Crystal, Space group, Theory, Calculated minimum direct band gap [eV]
InScO₃, #12, PBEsol, 2.936